First-principles data

* clean TiN(100), full inhibitor layer of isopropanol (bound by iPrOH → C3H7O* + ½ H2), surface cell area 1.78 nm², 5.0 molecules nm⁻²: optB88-vdW//r²SCAN+rVV10 (remark: r2SCAN+rVV10 missed its lab check on layers' densities and losses; its electronic state is in doubt) mean per-molecule reaction energy (ΔE) -1.55 eV, ΔE_rxn for re-adsorbing the most weakly bound molecule -1.41 eV
* amorphous HfO2 with 6.7 OH per 100 Å² of surface, full inhibitor layer of trimethylamine (bound by NMe3 → NMe3*), surface cell area 1.19 nm², 1.7 molecules nm⁻²: HSE06-D3(BJ)//r²SCAN+rVV10 (remark: r2SCAN+rVV10 missed its lab check on layers' densities and losses; one more molecule would fit; one patch of a glass that a learned potential made; this layer may not form) mean per-molecule reaction energy (ΔE) -0.96 eV, ΔE_rxn for re-adsorbing the most weakly bound molecule -0.70 eV
* bare Cu(111), full inhibitor layer of ethanethiol (bound by EtSH → C2H5S* + ½ H2), 1.48 nm² cell, 6.1 molecules per nm²: optB88-vdW//r²SCAN+rVV10 (remark: r2SCAN+rVV10 missed its lab check on layers' densities and losses) mean per-molecule reaction energy (ΔE) -1.17 eV, ΔE_rxn for re-adsorbing the most weakly bound molecule -1.28 eV
* clean W(110) surface, full inhibitor layer of butanethiol (bound by BuSH → C4H9* + S* + ½ H2), surface cell area 1.48 nm², 2.7 molecules nm⁻²: optB88-vdW//r²SCAN+rVV10 (remark: r2SCAN+rVV10 missed its lab check on layers' densities and losses; the first product reacted further; this form may be reached only by further steps) mean per-molecule reaction energy (ΔE) -3.89 eV, ΔE_rxn for re-adsorbing the most weakly bound molecule -3.65 eV
* amorphous Al2O3 with 7.2 OH per 100 Å² of surface, full inhibitor layer of hexanethiol (bound by HexSH + OH* → C6H13S* + H2O), surface cell area 1.11 nm², 4.5 molecules nm⁻²: HSE06-D3(BJ)//r²SCAN+rVV10 (remark: r2SCAN+rVV10 missed its lab check on layers' densities and losses; one patch of a glass that a learned potential made; the slab has a lower form) mean per-molecule reaction energy (ΔE) -0.26 eV, ΔE_rxn for re-adsorbing the most weakly bound molecule -0.33 eV
* a-Si3N4 with 4.3 NH2/nm² and 4.3 NH/nm², full inhibitor layer of ethanol (bound by EtOH → C2H5O* + H*, opening a bond of the surface), surface cell area 1.16 nm², 1.7 molecules nm⁻²: ωB97M-V//r²SCAN+rVV10 (remark: r2SCAN+rVV10 missed its lab check on layers' densities and losses; one more molecule would fit; one patch of a glass that a learned potential made; sensitive to the site; the slab has a lower form; this layer may not form) mean per-molecule reaction energy (ΔE) -1.70 eV, ΔE_rxn for re-adsorbing the most weakly bound molecule -1.61 eV
* clean Mo(110) surface, full inhibitor layer of 1,3-dimethylimidazol-2-ylidene (bound by IMe → C5H7N2* + ½ H2), surface cell area 1.54 nm², 2.6 molecules nm⁻²: r²SCAN+rVV10 (remark: this method missed its lab check on layers' densities and losses) mean per-molecule reaction energy (ΔE) -2.80 eV, ΔE_rxn for re-adsorbing the most weakly bound molecule -2.03 eV
* amorphous SiO2 with 4.1 OH per 100 Å² of surface, full inhibitor layer of (dimethylamino)dimethyl(octyl)silane (bound by SiMe2(nOct)(NMe2) + H* → SiC10H23* + C2H7N), surface cell area 1.45 nm², 2.8 molecules nm⁻²: r²SCAN+rVV10 (remark: this method missed its lab check on layers' densities and losses; one patch of a glass that a learned potential made; the slab has a lower form) mean per-molecule reaction energy (ΔE) -1.22 eV, ΔE_rxn for re-adsorbing the most weakly bound molecule -1.33 eV
* bare Ru(0001), full inhibitor layer of 1,2,4-triazole (bound by triazole → C2H3N3*), 1.57 nm² cell, 3.8 molecules per nm²: RPBE//r²SCAN+rVV10 (remark: r2SCAN+rVV10 missed its lab check on layers' densities and losses) mean per-molecule reaction energy (ΔE) -1.33 eV, ΔE_rxn for re-adsorbing the most weakly bound molecule -0.91 eV